MnCo3Pd in Imm2, -3.6% biaxial strain in the (010) plane, other dimensions held / PBEsol (remark: doubtful) / ⟨d_NN⟩ 2.331 Å / shortest Mn–neighbor distance in the first coordination shell 2.307 Å / maximum first-shell Mn–neighbour separation r_max 2.503 Å
orthorhombic PbSiO3 (lead metasilicate) in Pmmn, orthorhombic, on the lattice of PbCO3 / r2SCAN+rVV10 / ⟨d_NN⟩ 1.705 Å / average distance from the Si site to its 3 nearest neighbors 1.557 Å
TiMoN in I41md, +2% uniaxial strain along [110], other dimensions held / r2SCAN / ⟨d_NN⟩ 2.064 Å / shortest Ti–neighbor distance in the first coordination shell 2.055 Å / maximum first-shell Ti–neighbour separation r_max 2.138 Å
orthorhombic SrZnSn2 in Cmcm, orthorhombic, on the lattice of SrAuSn2 / r2SCAN / ⟨d_NN⟩ 2.917 Å / average distance from the Zn site to its 5 nearest neighbors 2.780 Å
orthorhombic Zr3C4 in Immm, orthorhombic, on the lattice of Zr3B4 / r2SCAN / ⟨d_NN⟩ 1.999 Å / average first-shell bond length around the C site 2.191 Å
hexagonal NpCl3 (neptunium trichloride) in P63/m, hexagonal, +1.5% uniaxial strain along [0001], other dimensions held / PBEsol / ⟨d_NN⟩ 2.866 Å / shortest Cl–neighbor distance in the first coordination shell 2.866 Å / maximum first-shell Cl–neighbour separation r_max 2.867 Å
orthorhombic CaMg2Co in Cmcm, orthorhombic, on the lattice of CaMg2Ir / r2SCAN / ⟨d_NN⟩ 2.783 Å / average distance from the Co site to its 9 nearest neighbors 2.818 Å
orthorhombic Rb2TlBr3 in Immm, orthorhombic, on the lattice of K2TlBr3 / PBEsol / ⟨d_NN⟩ 3.253 Å / average distance from the Rb site to its 6 nearest neighbors 3.296 Å
orthorhombic W2B3 in Imm2, orthorhombic, +1% biaxial strain in the (100) plane, other dimensions held / r2SCAN / ⟨d_NN⟩ 1.998 Å / shortest W–neighbor distance in the first coordination shell 2.267 Å / maximum first-shell W–neighbour separation r_max 2.430 Å
hexagonal TlLuTe2 in P63/mmc, hexagonal, on the lattice of CsLuTe2 / HSE06 / ⟨d_NN⟩ 3.266 Å / average distance from the Tl site to its 6 nearest neighbors 3.738 Å
triclinic Fe3As2O8 in P-1, triclinic, +2% biaxial strain in the (001) plane, other dimensions held / HSE06 / ⟨d_NN⟩ 1.757 Å / shortest As–neighbor distance in the first coordination shell 1.670 Å / maximum first-shell As–neighbour separation r_max 1.710 Å
Y2Sc2BiSe3 in Cmmm, on the lattice of Y2Sc2BiTe3 / r2SCAN / ⟨d_NN⟩ 2.976 Å / average distance from the Se site to its 6 nearest neighbors 3.000 Å
LaIr2Sn2 in I4/mmm, on the lattice of LaIr2Ga2 / r2SCAN / ⟨d_NN⟩ 2.662 Å / average distance from the Sn site to its 5 nearest neighbors 2.508 Å
rhombohedral RbCeS2 in R-3m, rhombohedral, +4.5% shear strain between [11-20] and [0001] / PBEsol / ⟨d_NN⟩ 2.915 Å / shortest S–neighbor distance in the first coordination shell 2.810 Å / maximum first-shell S–neighbour separation r_max 2.843 Å
Ta2GaCl6 in C2/m, -1.5% biaxial strain in the (001) plane, other dimensions held / r2SCAN+rVV10 / ⟨d_NN⟩ 2.551 Å / shortest Cl–neighbor distance in the first coordination shell 2.486 Å / maximum first-shell Cl–neighbour separation r_max 2.540 Å
Zn2Pb3SnS6 in P3m1, on the lattice of Cd2Pb3SnS6 / PBEsol / ⟨d_NN⟩ 2.689 Å / average distance from the Zn site to its 6 nearest neighbors 2.724 Å
tetragonal V5MnOs4 in P4/mmm, tetragonal, on the lattice of V5MnFe4 / r2SCAN / ⟨d_NN⟩ 2.544 Å / average distance from the Os site to its 8 nearest neighbors 2.579 Å
trigonal CoNiW2P4 in P-3m1, trigonal, +1.5% shear strain between [0001] and [1-100] / r2SCAN / ⟨d_NN⟩ 2.305 Å / shortest Co–neighbor distance in the first coordination shell 2.242 Å / maximum first-shell Co–neighbour separation r_max 2.263 Å
HfAu4 in I4/mmm, on the lattice of NbAu4 / r2SCAN / ⟨d_NN⟩ 2.890 Å / average distance from the Hf site to its 12 nearest neighbors 2.903 Å
trigonal Ni2Ag2In5Bi in P3m1, trigonal, +3% biaxial strain in the (0001) plane, other dimensions held / r2SCAN / ⟨d_NN⟩ 2.771 Å / shortest In–neighbor distance in the first coordination shell 2.604 Å / maximum first-shell In–neighbour separation r_max 3.532 Å
Ge2Si11C in Imm2, +2.4% biaxial strain in the (100) plane, other dimensions held / r2SCAN / ⟨d_NN⟩ 2.317 Å / shortest C–neighbor distance in the first coordination shell 2.134 Å / maximum first-shell C–neighbour separation r_max 2.175 Å
Rb3ReO4 in Imm2, on the lattice of Cs3ReO4 / PBEsol / ⟨d_NN⟩ 2.179 Å / average first-shell bond length around the Rb site 2.818 Å
orthorhombic ZrSnTe4 in Cmc21, orthorhombic, +2.25% uniaxial strain along [010], other dimensions held / HSE06+D3 / ⟨d_NN⟩ 2.816 Å / shortest Te–neighbor distance in the first coordination shell 2.714 Å / maximum first-shell Te–neighbour separation r_max 3.080 Å
tetragonal ordered Sn0.125Si0.875 in P-4m2, tetragonal, on the lattice of GeSi7 / r2SCAN / ⟨d_NN⟩ 2.345 Å / average distance from the Sn site to its 4 nearest neighbors 2.493 Å
tetragonal RuTi3Al4 in P4/mmm, tetragonal, on the lattice of RuCu3Al4 / r2SCAN / ⟨d_NN⟩ 2.545 Å / average distance from the Ti site to its 8 nearest neighbors 2.578 Å
Fe5Co4Ni in P4/m, +3% shear strain between [100] and [001] / PBEsol / ⟨d_NN⟩ 2.387 Å / shortest Co–neighbor distance in the first coordination shell 2.381 Å / maximum first-shell Co–neighbour separation r_max 2.461 Å
triclinic NaMnPO5 in P-1, triclinic, +4.5% shear strain between [001] and [010] / r2SCAN / ⟨d_NN⟩ 1.687 Å / shortest P–neighbor distance in the first coordination shell 1.539 Å / maximum first-shell P–neighbour separation r_max 1.544 Å
wurtzite cadmium selenide, +6.75% shear strain between [0001] and [11-20] / HSE06 / ⟨d_NN⟩ 2.654 Å / shortest Se–neighbor distance in the first coordination shell 2.654 Å / maximum first-shell Se–neighbour separation r_max 2.669 Å
monoclinic Mo2SnSe6 in Cm, monoclinic, -2.4% biaxial strain in the (001) plane, other dimensions held / r2SCAN+D3(BJ) / ⟨d_NN⟩ 2.552 Å / shortest Mo–neighbor distance in the first coordination shell 2.488 Å / maximum first-shell Mo–neighbour separation r_max 2.588 Å
orthorhombic Y5ScGa2O2 in Amm2, orthorhombic, +1.5% shear strain between [010] and [100] / r2SCAN / ⟨d_NN⟩ 2.490 Å / shortest Y–neighbor distance in the first coordination shell 2.424 Å / maximum first-shell Y–neighbour separation r_max 2.487 Å
cubic Rb3CoH6 in Fm-3m, cubic, +2.4% biaxial strain in the (111) plane, other dimensions held / HSE06 / ⟨d_NN⟩ 1.989 Å / shortest H–neighbor distance in the first coordination shell 1.574 Å / maximum first-shell H–neighbour separation r_max 1.574 Å
orthorhombic BaCd2Pd in Cmcm, orthorhombic, on the lattice of BaMg2Pd / r2SCAN / ⟨d_NN⟩ 2.927 Å / average distance from the Cd site to its 6 nearest neighbors 2.983 Å